1. BeNH (space group P6/m, No. 175): r²SCAN+rVV10 net moment 0.0 μB/atom
2. ordered Zr0.5Ti0.5Nb2 (space group P-3m1, No. 164): r2SCAN density 7.59 g/cm³, energy above competing phases 45 meV/atom, cohesive energy 5.97 eV/atom, states at Fermi level 1.25 per eV per atom
3. TiNb10Cu (space group P4/nmm, No. 129): r2SCAN density 8.28 g/cm³, energy above competing phases 11 meV/atom, cohesive energy 6.06 eV/atom, states at Fermi level 1.28 per eV per atom
4. BaHf(BO3)2 (space group R-3, No. 148): DD-r²SCANH with spin-orbit coupling excess of the least direct gap over the band gap by DD-r2SCANH 0.00 eV
5. KVF6 (space group R-3, No. 148): r²SCAN+rVV10 energy of formation -3.1 eV/atom
6. Na2B2O5 (space group C2, No. 5): r²SCAN+rVV10 net moment 0.0 μB/atom
7. AgCd2IO6 (space group R3, No. 146): r²SCAN, at 0 K, by one route spontaneous polarisation 46.9 μC/cm²
8. Li2ZnSiTe4 (space group I-42m, No. 121): r2SCAN calculated least direct gap 1.34 eV
9. BaZn3V2O8(OH)2 (space group R-3m, No. 166): r2SCAN net moment 0.0 μB/atom
10. LuTc4P2 (space group Cmmm, No. 65): r2SCAN volume 15 Å³/atom
11. IrO2Cl (space group Cmcm, No. 63): r2SCAN volume 17 Å³/atom
12. HfW2B4 (space group Immm): PBEsol net moment 0.0 μB/atom
13. CsRuIrAs2 (space group P42/mmc, No. 131): r2SCAN energy of formation -0.6 eV/atom
14. CaCu2ThS4 (space group P-3m1): r2SCAN net moment 0.0 μB/atom
15. Zr5Pb3N (space group P63/mcm, No. 193): a learned potential, at 300 K with vibrations, on a structure that the potential relaxed and DFT didn't volume at 300 K with vibrations by a learned potential 20.21 Å³ per atom
16. HgSn4Se4 (space group I-42m, No. 121): PBE density 5.25 g/cm³, energy above competing phases 30 meV/atom, cohesive energy 2.95 eV/atom
17. CaMgTi2O6 (space group R-3, No. 148): r2SCAN density 3.82 g/cm³, energy above competing phases 36 meV/atom, cohesive energy 6.33 eV/atom
18. YZrGe2 (space group Amm2, No. 38): PBE energy of formation -0.8 eV/atom
19. KCu2NbSe4 (space group Ama2, No. 40): r²SCAN+rVV10 net moment 0.0 μB/atom
20. AlGeSe (space group R-3m): r2SCAN density-of-states mass of the holes 1.62 mₑ, holes' distance to the next band at their edge 0.00 eV, holes' least distance to the next band, among the states near their edge 0.00 eV, mean hole mass within the layers 0.27 mₑ
21. LiAu(OH)2 (space group Ibam, No. 72): r²SCAN+D4 static permittivity 6
22. Zr5Ir3N (space group I4/mcm, No. 140): r2SCAN volume 18 Å³/atom
23. AuAlTe2 (space group Pmc21): a learned potential, on a structure that the potential relaxed and DFT didn't volume by a learned potential, on a structure that it relaxed and DFT didn't 28.90 Å³ per atom, formation energy by a learned potential, on a structure that it relaxed and DFT didn't -0.301 eV per atom, energy above rivals by a learned potential, on a structure that it relaxed and DFT didn't 61 meV per atom
24. Sr2CuNTe (space group P4/mmm, No. 123): r²SCAN+rVV10 net moment 0.0 μB/atom
25. ThPtSi (space group I41md, No. 109): phonons alone in PBEsol, at 300 K mean free path of electrons at 300 K 1.9 nm
26. CaInN (space group P63mc, No. 186): r²SCAN+rVV10 net moment 0.0 μB/atom
27. LuCo2B2 (space group I4/mmm): r2SCAN width of the hyperbolic range of photon energy 0.00 eV, chroma C* 6, lightness L* 74, redness a* -1, yellowness b* 6, least plasma energy over polarisations 4.43 eV
28. Ag2PdCl6 (space group P-31m, No. 162): r2SCAN net moment 0.0 μB/atom
29. Ba3Ge2C6H3 (space group R3m): PBEsol phonon-limited resistivity at 300 K 21 μΩ cm
30. Cu3AlS4 (space group P-43m, No. 215): PBEsol logarithmic mean energy of the phonons that couple 14.8 meV, product of λ and the phonons' mean square energy 182 meV²
31. Rb3NaV2O7 (space group C2/m): r2SCAN density 3.61 g/cm³, energy above competing phases -9 meV/atom, cohesive energy 4.96 eV/atom
32. CsH (space group P63/mmc, No. 194): r2SCAN electronic permittivity by r2SCAN 3.02